TASK on r2SCAN geometries predicts that In$_2$O$_3$ (space group Ia-3) with 4.17% of the O atoms replaced by I (1.9×10²¹ cm⁻³) (periodic array of neutral dopants, at the undoped r2SCAN lattice, no spin-orbit coupling) (remark: not checked against measurements) has a computed centroid of the lowest in-gap impurity band above the VBM of 0.19 eV, a computed bottom of the lowest-lying impurity band within the bandgap, relative to the VBM of 0.11 eV, a computed upper edge of the lowest in-gap impurity band above the VBM of 0.28 eV, an occupation of the lowest dopant-induced band in the gap of 100 %, a localisation on the I atom of the lowest in-gap impurity band of 23 % and a weight on I neighbor sites of the lowest-lying impurity band in the gap of 5 %.